Calculated properties

Calculations on CHNH* decomposition to CH* + NH* on an Ni-terminated δ-Ni$_{2}$Si(100) slab with axes labelled so that b < a < c with harmonic transition-state theory on RPBE//rev-vdW-DF2 yield a log10 of the forward rate constant in s⁻¹ (200 °C) of -3.2, a log10 of the forward rate constant in s⁻¹ (300 °C) of -0.4, a log10 of the forward rate constant in s⁻¹ (400 °C) of 1.7 and a log10 of the backward rate constant in s⁻¹ (300 °C, per site at unit coverages) of 5.2.

With harmonic transition-state theory on optB88-vdW//rev-vdW-DF2, we obtain for the reaction ScCl* → Sc* + Cl* on Al/Sc-terminated Al3Sc(111) precovered with 12.1 N per nm² (1.16 nm² cell) (remark: the same calculation in rev-vdW-DF2 missed its lab check on clean surfaces' barriers; the surface itself rearranges; the layer has a lower arrangement that the search missed; the barrier may be too high, as the path starts above the reactants' lowest state; the layer rearranges into a higher form than its reference, and a lower one may exist; may include a further rebuilding of the surface) a log10 of the forward rate constant in s⁻¹ (200 °C) of -2.0, a log10 of the forward rate constant in s⁻¹ (300 °C) of 0.5 and a log10 of the forward rate constant in s⁻¹ (400 °C) of 2.3.

Calculations on loss of the CH$_{3}$C(O)CHC(CH$_{2}$)O ligand from Ru(CH$_{3}$C(O)CHC(CH$_{2}$)O)* to the Ru(10-15) surface, leaving Ru* with harmonic transition-state theory on optB88-vdW//rev-vdW-DF2 (remark: the same calculation in rev-vdW-DF2 missed its lab check on barriers; no saddle, and the path may rise further) yield a log10 of the forward rate constant in s⁻¹ (200 °C) of 2.3, a log10 of the forward rate constant in s⁻¹ (300 °C) of 4.2, a log10 of the forward rate constant in s⁻¹ (400 °C) of 5.5 and a log10 of the backward rate constant in s⁻¹ (300 °C, per site at unit coverages) of 6.3.

With harmonic transition-state theory on RPBE//rev-vdW-DF2, we obtain for the reaction CNH* → NH* + C* on N/Ti-terminated TiN(100) a log10 of the forward rate constant in s⁻¹ (200 °C) of -1.6, a log10 of the forward rate constant in s⁻¹ (300 °C) of 1.1, a log10 of the forward rate constant in s⁻¹ (400 °C) of 2.9 and a log10 of the backward rate constant in s⁻¹ (300 °C, per site at unit coverages) of 7.0.

With harmonic transition-state theory on r2SCAN+rVV10//rev-vdW-DF2, we obtain for the loss of one N atom from adsorbed NH$_{2}$N to the Ni(111) surface, leaving NH$_{2}$* and N* (remark: the same calculation in rev-vdW-DF2 missed its lab check on barriers) a log10 of the forward rate constant in s⁻¹ (200 °C) of 3.9, a log10 of the forward rate constant in s⁻¹ (300 °C) of 5.3, a log10 of the forward rate constant in s⁻¹ (400 °C) of 6.4 and a log10 of the backward rate constant in s⁻¹ (300 °C, per site at unit coverages) of -2.6.

Calculations on the reaction SiCl2OCH(CH2N(CH3)2)(CH3)* → SiClOCH(CH2N(CH3)2)(CH3)* + Cl* on Si-terminated NiSi2(111) with harmonic transition-state theory on r2SCAN+rVV10//rev-vdW-DF2 (remark: the same calculation in rev-vdW-DF2 missed its lab check on barriers) yield a log10 of the forward rate constant in s⁻¹ (200 °C) of 1.9, a log10 of the forward rate constant in s⁻¹ (300 °C) of 3.9, a log10 of the forward rate constant in s⁻¹ (400 °C) of 5.3 and a log10 of the backward rate constant in s⁻¹ (300 °C, per site at unit coverages) of 5.9.

With harmonic transition-state theory on rev-vdW-DF2, we obtain for the reaction Rh(chd)* → Rh(cyclo[CH2CHCHCHCHCH])* + H* on Rh(211) (chd: 1,3-cyclohexadiene) (remark: this method missed its lab check on barriers) a log10 of the forward rate constant in s⁻¹ (200 °C) of 10.6, a log10 of the forward rate constant in s⁻¹ (300 °C) of 11.0, a log10 of the forward rate constant in s⁻¹ (400 °C) of 11.3 and a log10 of the backward rate constant in s⁻¹ (300 °C, per site at unit coverages) of 6.5.

Calculations on the reaction Mo((CH3)3CN)2(N(CH3)2)2(NH2)* → Mo((CH3)3CN)2(N(CH3)2)(NH2)* + N(CH3)2* on Mo/N-terminated β-Mo2N(001) with harmonic transition-state theory on rev-vdW-DF2 (remark: this method missed its lab check on barriers) yield a log10 of the forward rate constant in s⁻¹ (200 °C) of 11.4, a log10 of the forward rate constant in s⁻¹ (300 °C) of 11.7, a log10 of the forward rate constant in s⁻¹ (400 °C) of 11.9 and a log10 of the backward rate constant in s⁻¹ (300 °C, per site at unit coverages) of -5.7.

With harmonic transition-state theory on rev-vdW-DF2, we obtain for the surface dissociation step CH$_{3}$OH* + * → CH$_{2}$OH* + H* on Al/Rh-terminated RhAl(110) (remark: this method missed its lab check on barriers) a log10 of the forward rate constant in s⁻¹ (200 °C) of 3.9, a log10 of the forward rate constant in s⁻¹ (300 °C) of 5.3, a log10 of the forward rate constant in s⁻¹ (400 °C) of 6.2, a log10 of the backward rate constant in s⁻¹ (300 °C, per site at unit coverages) of 5.3 and a log10 of the reaction probability per collision from the gas (300 °C) of -5.0.

With harmonic transition-state theory on optB88-vdW//rev-vdW-DF2, we obtain for the loss of one H atom from adsorbed BH$_{2}$F to the W(110) surface, leaving BHF* and H* (remark: the same calculation in rev-vdW-DF2 missed its lab check on barriers) a log10 of the forward rate constant in s⁻¹ (200 °C) of 12.7, a log10 of the forward rate constant in s⁻¹ (300 °C) of 12.8, a log10 of the forward rate constant in s⁻¹ (400 °C) of 12.9, a log10 of the backward rate constant in s⁻¹ (300 °C, per site at unit coverages) of 8.9 and a log10 of the reaction probability per collision from the gas (300 °C) of 0.0.

Calculations on the step in which adsorbed HCOOH and adsorbed I react to give adsorbed HCOO and adsorbed HI on Cu(111) with harmonic transition-state theory on r2SCAN+rVV10//rev-vdW-DF2 (remark: the same calculation in rev-vdW-DF2 missed its lab check on barriers) yield a log10 of the forward rate constant in s⁻¹ (200 °C, per site at unit coverages) of 0.2, a log10 of the forward rate constant in s⁻¹ (300 °C, per site at unit coverages) of 2.3, a log10 of the forward rate constant in s⁻¹ (400 °C, per site at unit coverages) of 3.8 and a log10 of the backward rate constant in s⁻¹ (300 °C, per site at unit coverages) of 12.3.

Calculations on the reaction Cu(P(CH3)3)(acac)* → Cu(acac)* + P(CH3)3* on Al-terminated θ-CuAl2(001) (acac: acetylacetonate) with harmonic transition-state theory on rev-vdW-DF2 (remark: this method missed its lab check on barriers; a bond is so stretched that an adsorbate may be little more than its pieces; the barrier may be far too high, as the path may not begin at the reactant's lowest pose) yield a log10 of the forward rate constant in s⁻¹ (200 °C) of 5.5, a log10 of the forward rate constant in s⁻¹ (300 °C) of 6.7 and a log10 of the forward rate constant in s⁻¹ (400 °C) of 7.6.